First-principles data

bare ruthenium(0001), reaction HfCl4 → HfCl3* + Cl* at a full inhibitor layer of butylsilane (bound by SiH3(nBu) → SiC4H10* + H2; 6.3 per nm²), less one molecule per cell,, 10 Pa gas pressure, 1.57 nm² cell by transition-state theory on rev-vdW-DF2//r2SCAN+rVV10 (remark: not checked against measurements; from a constrained structure, not a true saddle; the inhibitors move aside, over an unknown barrier; the reference layer relaxed to a lower form; the top may be a constrained point on the way into the layer; with estimated vibrations) → Arrhenius activation energy E_a with the adsorbed state as initial state, T = 250 °C 2.61 eV, lg(k/s⁻¹) for the reaction starting from the adsorbed state, 250 °C -12.8, log10 of the reverse rate constant in s⁻¹ at 250 °C 0.4, log10(forward TOF / s⁻¹) at 250 °C, without the back reaction -22.9
β-Si3N4(0001) with 6.0 Cl and 6.0 NH per nm², reaction Ru(tmm)(CO)3 → Ru(tmm)(CO)2* + CO (Ru(tmm)(CO)3 = tricarbonyl(trimethylenemethane)ruthenium), 1.50 nm² cell, gas at 10 Pa by transition-state theory on r2SCAN+rVV10 (remark: this method missed its lab check on sticking probabilities) → Arrhenius activation energy E_a with the adsorbed state as initial state, T = 250 °C 1.85 eV, log10 A (s⁻¹), reaction from the adsorbed state, 250 °C 13.7, lg(k/s⁻¹) for the reaction starting from the adsorbed state, 250 °C -4.0, log10 of the reverse rate constant in s⁻¹ at 250 °C 9.7, log10 of the reaction probability per surface collision at 250 °C -18.3
hydroxylated SiO₂(101) in the α-cristobalite phase with 4.9 single (Q³) silanol sites per nm², reaction Ru(tmm)(CO)3 → Ru(tmm)(CO)2* + CO (Ru(tmm)(CO)3 = tricarbonyl(trimethylenemethane)ruthenium) at a full inhibitor layer of (dimethylamino)trimethylsilane (bound by SiMe3(NMe2) + H* → SiC3H9* + C2H7N; 2.5 per nm²), 10 Pa gas pressure, 1.63 nm² cell by transition-state theory on rev-vdW-DF2//r2SCAN+rVV10 (remark: not checked against measurements; with estimated vibrations) → Arrhenius activation energy E_a with the adsorbed state as initial state, T = 250 °C 2.72 eV, lg(k/s⁻¹) for the reaction starting from the adsorbed state, 250 °C -12.6, log10 of the reverse rate constant in s⁻¹ at 250 °C 8.9, log10 of the reaction probability per surface collision at 250 °C -27.4
amorphous HfO₂ film surface with an areal OH density of 6.7/nm², reaction O-H* + Hf(NMe2)4 → O-Hf(NMe2)3* + HNMe2 (Hf(NMe2)4 = tetrakis(dimethylamido)hafnium) at a full inhibitor layer of butanoic acid (bound by nPrCOOH + OH* → C4H7O2* + H2O; 5.0 per nm²), less one molecule per cell,, 10 Pa gas pressure, 1.19 nm² cell by transition-state theory on HSE06-D3(BJ)//r2SCAN+rVV10 (remark: not checked against measurements; a surface atom is drawn up, over an unknown barrier; an unconfirmed saddle; one patch of a glass that a learned potential made; the top may be a constrained point on the way into the layer; with estimated vibrations) → Arrhenius activation energy E_a with the adsorbed state as initial state, T = 250 °C 1.36 eV, lg(k/s⁻¹) for the reaction starting from the adsorbed state, 250 °C -3.9, log10 of the reverse rate constant in s⁻¹ at 250 °C 5.7, log10 of the reaction probability per surface collision at 250 °C -15.4
bare copper(111), reaction RuCpEt(CO)2 → Ru(C5H5)Et(CO)* + CO* (RuCpEt(CO)2 = dicarbonyl(cyclopentadienyl)(ethyl)ruthenium) at a full inhibitor layer of aniline (bound by aniline → C6H6N* + ½ H2; 5.4 per nm²), 10 Pa gas pressure, 1.48 nm² cell by transition-state theory on optB88-vdW//r2SCAN+rVV10 (remark: not checked against measurements; a structure isn't fully relaxed; a surface atom is drawn up, over an unknown barrier; from a constrained structure, not a true saddle; its electronic state is in doubt; with estimated vibrations) → Arrhenius activation energy E_a with the adsorbed state as initial state, T = 250 °C 2.67 eV, lg(k/s⁻¹) for the reaction starting from the adsorbed state, 250 °C -13.5, log10 of the reaction probability per surface collision at 250 °C -26.4
clean TiN(100), reaction Ru(chd)(CO)3 → Ru(chd)(CO)2* + CO* (Ru(chd)(CO)3 = tricarbonyl(1,3-cyclohexadiene)ruthenium) at a full inhibitor layer of 3-hexyne (bound by hexyne → C6H9* + ½ H2; 2.8 per nm²), 10 Pa gas pressure, 1.78 nm² cell by transition-state theory on optB88-vdW//r2SCAN+rVV10 (remark: not checked against measurements; from a constrained structure, not a true saddle; with estimated vibrations) → Arrhenius activation energy E_a with the adsorbed state as initial state, T = 250 °C 1.29 eV, lg(k/s⁻¹) for the reaction starting from the adsorbed state, 250 °C 0.7, log10 of the reverse rate constant in s⁻¹ at 250 °C 11.2, log10(forward TOF / s⁻¹) at 250 °C, without the back reaction -8.2
hydroxylated monoclinic ZrO2(-111), with 4.5 bridging OH per nm², carrying the product of O-H* + Ru(EtCp)(dmpd) → O-Ru(EtCp)* + Hdmpd, reaction Ru(EtCp)* + H2 → RuH(EtCp)* + H* (with that H on an atom that held the fragment), 10 Pa gas pressure, 1.33 nm² cell by transition-state theory on r2SCAN+rVV10 (remark: not checked against measurements; a barrierless path may exist; includes a rearrangement of the surface; the adsorbed and transition states count from slightly different forms of the surface; the reference surface relaxed to a lower form; the surface rearranged as it relaxed; with estimated vibrations) → Arrhenius activation energy E_a with the adsorbed state as initial state, T = 250 °C 0.31 eV, log10 A (s⁻¹), reaction from the adsorbed state, 250 °C 12.0, lg(k/s⁻¹) for the reaction starting from the adsorbed state, 250 °C 9.0, log10(forward TOF / s⁻¹) at 250 °C, without the back reaction -0.3
bare tungsten(110), reaction Hf(NMe2)4 → C8H23HfN4* + H* (by C-H scission; Hf(NMe2)4 = tetrakis(dimethylamido)hafnium) at a full inhibitor layer of (dimethylamino)dimethyl(3,3,3-trifluoropropyl)silane (bound by SiMe2(C2H4CF3)(NMe2) → SiC6H13NF3* + CH3*; 1.3 per nm²), less one molecule per cell,, 10 Pa gas pressure, 1.48 nm² cell by transition-state theory on r2SCAN+rVV10 (remark: not checked against measurements; with estimated vibrations) → Arrhenius activation energy E_a with the adsorbed state as initial state, T = 250 °C 0.38 eV, log10 A (s⁻¹), reaction from the adsorbed state, 250 °C 13.1, lg(k/s⁻¹) for the reaction starting from the adsorbed state, 250 °C 9.4, log10 of the reverse rate constant in s⁻¹ at 250 °C 0.3, log10 of the reaction probability per surface collision at 250 °C 0.0